{"formula": "fluorinated monoclinic HfO2(001), with 7.6 bridging F per nm²", "case": "surface Hf atom (bonded to 4 O and 2 F, and to O of the adsorbate; 1.0 Å below the adsorbate-free surface's top heavy atom) beside intact adsorbed acetic acid, coverage 0.95 per nm²", "xc": "r2SCAN+rVV10", "remark": "one of several forms of this termination; the surface is metastable, as it has a lower form", "shortest Hf–O bond length [Å]": 1.99, "longest Hf–O bond length [Å]": 2.25, "shortest Hf–F bond length [Å]": 2.10, "longest Hf–F bond length [Å]": 2.14, "Hf(surface)-O(adsorbate) bond distance [Å]": 2.18}